First-principles data

Si5C [P-6m2] by LAK -> average DOS within approximately ±0.4 eV of the Fermi level 0.065 states/eV per atom
tetragonal FeCoNi [I4mm] by PBEsol -> average DOS within approximately ±0.4 eV of the Fermi level 1.105 states/eV per atom, DOS spin polarization near EF -50.74 %, maximum site-projected spin moment 2.496 Bohr magnetons
dhcp Al, neutral V_Al center (site 2 of 2), 36-atom cell by LAK -> average DOS within approximately ±0.4 eV of the Fermi level 0.370 states/eV per atom
cubic KNa [Pm-3m] by PBE -> average DOS within approximately ±0.4 eV of the Fermi level 0.606 states/eV per atom, direction-averaged Drude plasma frequency 3.961 eV, ⟨ρλ⟩ (orientational average) 22.89 10⁻¹⁶ Ω m², mixing energy relative to Na and K in the Im-3m structure 19.61 meV atom⁻¹
rhombohedral ZnSiAsSb [R3m] by optB88-vdW -> average DOS within approximately ±0.4 eV of the Fermi level 0.070 states/eV per atom
CoIr [P4/mmm] by PBEsol -> average DOS within approximately ±0.4 eV of the Fermi level 1.336 states/eV per atom, DOS spin polarization near EF -6.15 %, polycrystalline shear modulus in the Voigt-Reuss-Hill approximation 188.8 GPa, polycrystalline Young's modulus (Hill) 473.5 GPa, maximum site-projected spin moment 0.814 Bohr magnetons, ν_VRH 0.254
Ga3AlN2P2 [P3m1], C substituting for N (next to 1 Al and 3 Ga), 1 in 8 by PBE+D3(BJ) -> average DOS within approximately ±0.4 eV of the Fermi level 0.100 states/eV per atom
rhombohedral Pd6TeSe5 [R32] by r²SCAN -> average DOS within approximately ±0.4 eV of the Fermi level 0.518 states/eV per atom
monoclinic Pt4S2Se5Te [Cm] by r2SCAN+rVV10 -> average DOS within approximately ±0.4 eV of the Fermi level 0.152 states/eV per atom
VNb2CN2 [P-6m2], Mo substituting for V, 1 in 4 by r²SCAN -> average DOS within approximately ±0.4 eV of the Fermi level 0.311 states/eV per atom
pyrite-type PdAs2 by r²SCAN -> average DOS within approximately ±0.4 eV of the Fermi level 0.206 states/eV per atom
W3VS8 [Pmm2] by LDA -> average DOS within approximately ±0.4 eV of the Fermi level 0.236 states/eV per atom